Calculated properties

When interstitial O in amorphous In-Ga-Zn oxide (In:Ga:Zn = 1:4:1) (at a site where it rests at charge 0 as a peroxide ion, with O bonded to Ga at 1.95 Å, Ga at 2.09 Å, and O bonded to Ga at 1.92 Å, Ga at 1.96 Å) is calculated with r2SCAN (remark: a learned potential made the glass; not checked against measurements, and a related check on crystals missed; a single hole may be bound too weakly; one site in one model), the trap depth Ec − Et (0/-) is 1.27 eV, the trap depth Ec − Et (-/2-) is 1.32 eV, the trap level Et − Ev (0/-) is 0.29 eV and the trap level Et − Ev (-/2-) is 0.24 eV.
We ran r2SCAN+rVV10//rev-vdW-DF2 on the reaction AlH2(Cp)* → AlH(Cp)* + H* on Al-terminated RuAl(100) (remark: this method puts whole depositions too far uphill) and found that its reaction energy for separately adsorbed reactants and products is 0.93 eV.
We ran LAK on Ir3 Si1 [I4/mcm] (structure optimized with r2SCAN) and found that its ρ₀λ product along a (constant mean free path approximation) is 19.4 ×10⁻¹⁶ Ω m², its ρ₀λ product along c (constant mean free path approximation) is 18.7 ×10⁻¹⁶ Ω m² and its ρλ (constant λ, from direction-averaged σ) is 19.1 ×10⁻¹⁶ Ω m².
We ran transition-state theory on rev-vdW-DF2//r2SCAN+rVV10 on the etch step *TaCl + *Cl → TaCl2(g) (the Ta is an adatom, and takes Cl from the terrace) on Ta(110) with 3.3 Cl/nm² on the terrace (simulation cell with a 1.23 nm² cross-section parallel to the surface) (remark: not checked against measurements; the products lie above the transition state) and found that its log10 of the rate constant of the barrier-crossing step at 25 °C, with k in s⁻¹ is 7.3, its log10 of the rate constant of the barrier-crossing step at 250 °C, with k in s⁻¹ is 9.8 and its log10 of the rate constant of the barrier-crossing step at 600 °C, with k in s⁻¹ is 11.1.
When the gas-phase reaction GeH3(OEt) → GeH2(OEt) + H is calculated with PBE0-D3(BJ), the d_reactant(Ge-H), leaving ligand is 1.533 Å, the total Wiberg-Mayer bond index to the leaving ligand is 0.93, the relaxed force constant (1/compliance constant) of the scissile bond is 263 N/m, the net charge on the dissociating ligand in the undissociated reactant from Bader analysis is -0.35 e and the electronic dissociation energy to unrelaxed fragments is 353 kJ mol⁻¹.
When InMe3 adsorbed on Si(100)-(2×1), with one Cl on each dimer atom (undissociated, 0.85 molecules/nm²) is calculated with ωB97M-V//r2SCAN+rVV10 (remark: not checked against measurements; at best metastable, as a reacted form is lower in r2SCAN+rVV10), the adsorption energy E_ads (negative = exothermic) is -0.44 eV.
We ran r2SCAN ΔSCF on r2SCAN+rVV10 geometries on a C atom (in C4H8O; bonded to 2 H and 2 C; one of 2 alike) of reacted butanal (turned into C4H10NO (with NH2 from the slab, on Si)) on β-Si₃N₄ (0001) with surface densities of 6.0 nm⁻² for NH₂ and 6.0 nm⁻² for NH (at a coverage of 0.67/nm²) (remark: its lab check passed, but had no case like this; other products may be lower) and found that its C 1s binding energy (referenced to the vacuum level of the adsorbate-free surface, calibrated to one measured line) is 289.30 eV.
We ran LDA on layered Y-doped Pca2₁ ZrO₂, Y on 12.5% of cation sites filling adjacent cation planes ⊥ b in turn, with compensating vacancies on 3.12% of O sites (lowest unconstrained ferroelectric switching pathway identified for 32 f.u., Zr₂₈Y₄O₆₂ supercell, zero external stress) (remark: not checked against measurements; the polar phase is strongly distorted) and found that its polarisation switching barrier is 0.5 meV per formula unit.
We ran r2SCAN+rVV10 on the reaction Si-O + HCl → Si-Cl + H-O of one molecule with one Si-O bond in silicon oxycarbide (amorphous, 9 at% C, 0 at% H, model formula Si₄₂C₁₀O₆₄) (for one reaction site picked to give a low-energy product, where O joining 2 Si at 125° is displaced from Si bonded to 3 O and 1 C, breaking a 1.68 Å bond) (remark: barely checked against measurements; the glass is a bond-switching model; probably about 0.2 eV too low, to judge by coupled cluster on molecules) and found that its E(TS) − E(free molecule) − E(empty glass) is 0.22 eV and its ETS − E(lowest state of the molecule beside the bond) is 0.71 eV.
When an O atom (bonded to 1 In, 1 Ga and 1 Zn; 2.36 Å from the defect) at an O vacancy holding one H (charge -1; as H on metal; the missing O was bonded to 2 Ga and 1 Zn; nearest metals Ga at 1.6 Å, Zn at 1.7 Å, Ga at 2.1 Å, Ga at 3.1 Å and Zn at 3.5 Å) in a-InGaZnO₄ (cooling rate 3 K/ps) is calculated with r2SCAN (remark: not checked against measurements; a learned potential made the glass; it may ionize in a larger cell; metals trap two of the electrons, and in HSE06 such forms are almost never as stable as charge +1; without the cell's charged background, about 0.2 eV higher per unit of positive charge; with the core hole its sign may differ), the initial-state O 1s core-level binding energy shift relative to the O average in the defect-free film is -0.33 eV and the initial-state chemical shift of the O 1s XPS binding energy from the same atom's defect-free value is -0.01 eV.
We ran r2SCAN on a Mn-on-In substitution in zinc blende InP (net charge: -1, number of unpaired electrons: 5) and found that its Mn-P bond length (4 nearest P atoms) is 2.46 Å and its Mn–P bond-stretching force constant (4 nearest P neighbours) is 4.3 eV/Å².
We ran harmonic transition-state theory on rev-vdW-DF2 on the reaction Ir(MeCp)(chd)* → Ir(chd)* + (MeCp)* on Ir(111) precovered with 1.2 (MeCp) per nm² (1.61 nm² cell, chd: 1,3-cyclohexadiene) (remark: this method missed its lab check on clean surfaces' barriers; the path may rise further; only an estimate, as no saddle converged; may be too fast, as any rise to the separated fragments isn't counted) and found that its log10 of the forward rate constant in s⁻¹ at 200 °C is 2.2, its log10 of the forward rate constant in s⁻¹ at 300 °C is 3.7 and its log10 of the forward rate constant in s⁻¹ at 400 °C is 4.8.
When interstitial Ru in tetragonal PbTiO3 [P4mm] is calculated with r2SCAN with HSE06 band edges (remark: a lower state may be missing; less sure for a partly filled d or f shell; a charge may not be stable; the host's gap is unsure), the trap level Et − Ev (3+/2+) is 0.94 eV and the trap depth Ec − Et (3+/2+) is 2.12 eV.
When the reaction Ru(C6H6)(chd) → Ru(chd)* + C6H6* (Ru(C6H6)(chd) = (benzene)(1,3-cyclohexadiene)ruthenium) at a full inhibitor layer of aniline (bound by aniline → C6H6N* + ½ H2; 1.9 per nm²) on bare Ru(0001) slab (A = 1.57 nm², P = 10 Pa) is calculated with transition-state theory on r2SCAN+rVV10 (remark: not checked against measurements; a spectator ligand has slipped on or left its metal; from a constrained structure, not a true saddle; the inhibitors move aside, over an unknown barrier; the product can fall back, so it assumes a further step that takes 1 s; the top may be a constrained point on the way into the layer; with estimated vibrations), the log10 of the net turnover frequency in s⁻¹ at 150 °C, neglecting competing reactions is -3.3, the log10 of the net turnover frequency in s⁻¹ at 250 °C, neglecting competing reactions is -3.7 and the log10 of the net turnover frequency in s⁻¹ at 350 °C, neglecting competing reactions is -5.3.
When the TiSi₂(131) surface step CH₃N(ad) → CH₃(ad) + N(ad) (Strukturbericht C54, Si/Ti-terminated, cell edges a < b < c) is calculated with rev-vdW-DF2 (remark: not checked against measurements), the reaction energy for separately adsorbed reactants and products is -0.24 eV.
We ran r2SCAN on an O atom (bonded to 4 In; 3.60 Å from the defect) at an O vacancy (charge 0; the missing O was bonded to 1 In and 2 Ga; nearest metals Ga at 1.4 Å, In at 1.9 Å, Ga at 2.0 Å, In at 3.5 Å and In at 3.6 Å) in a-InGaZnO (In:Ga:Zn = 4:1:1) (remark: such values missed their lab check; a learned potential made the glass; the sign means little, as η is near 1) and found that its nuclear quadrupole coupling constant C_Q of ¹⁷O is 1.64 MHz and its electric field gradient asymmetry parameter is 0.93.
When the gas-phase reaction Al(CH3)Br2 → AlBr + CH3Br is calculated with ωB97M(2)//PBE0-D3(BJ) (remark: the same calculation in ωB97M-V missed its lab check on main-group barriers; the program warned about an electronic state), the activation enthalpy ΔH‡ at 298 K, one step is 421.0 kJ mol⁻¹.
When the reaction Mo(C6H6)* → Mo(cyclo[CCHCHCHCHCH])* + H* on Mo/N-terminated β-Mo2N(001) is calculated with r2SCAN+rVV10//rev-vdW-DF2 (remark: the same calculation in rev-vdW-DF2 missed its lab check), the activation energy from the adsorbed reactant is 0.78 eV.
When polar orthorhombic (Pca21) HfO2 with Yb on 6.25% of the cation sites and compensating vacancies on 1.56% of the O sites (stress-free, one quasi-random Hf30Yb2O63 cell, uniform polarization reversal with the polar and spacer layers swapping roles) is calculated with r2SCAN (remark: the same calculation in r2SCAN+rVV10 missed its lab check; another path to the same state is lower; real films switch at far lower fields), the theoretical intrinsic coercivity from the steepest slope of the polarization-reversal path, forward is 14.2 MV/cm and the ideal coercive field from the steepest point of the switching energy profile, backward is 12.8 MV/cm.
We ran r2SCAN+rVV10 on perovskite BaTiO3 with 1 Ca for Ti and 1 O vacancy in 8 formula units (lowest arrangement found, stress-free, space group P1) (remark: not checked against measurements; a lower form of the perovskite cell exists; functionals give different space groups) and found that its calculated band gap is 2.66 eV.
When the reaction W(CO)6(g) + 2 SiH3N(CH3)2(g) → WSi2(s) + 2 HN(CH3)2(g) + 6 CO(g) + 2 H2(g) is calculated with ωB97M(2) with measured sublimation enthalpies and rev-vdW-DF2's formation energy of the solid (remark: the same calculation in ωB97M-V missed its lab check), the reaction enthalpy at 298 K is 2.77 eV.
We ran r2SCAN+rVV10 on the reaction C (adatom) + Si (top layer) → C (top layer) + Si (adatom) (an adatom's exchange into the top layer) on clean Si0.75Ge0.25(001)-2×1, strained to the lattice of Si (−1.0%) (2.36 nm² cell) (remark: one random arrangement of the alloy) and found that its zero-point correction to the activation barrier is -0.03 eV and its zero-point vibrational contribution to the energy of reaction is -0.02 eV.
We ran PBE0-D3(BJ)//ωB97X-D3(BJ) on the gas-phase dissociative ionization e⁻ + HfCl4(C2H4) → HfCl3(C2H4)⁺ + Cl + 2 e⁻ (remark: not checked against measurements) and found that its Eth (thermochemical, 0 K) is 11.20 eV.
When the recoil ejection of NH from the surface of AlN(10-10), with one F on each top Al and one H on each top N (COM kick to NH along the outward normal, 3 N-Al bonds to slab, group's N at depth 1.60 Å from topmost atom, A_cell = 0.93 nm², T = 0 K) is calculated with r2SCAN molecular dynamics (remark: not checked against measurements), the residual outward E_trans of escaped NH (est., E_recoil = 11.63 eV) is 1.59 eV.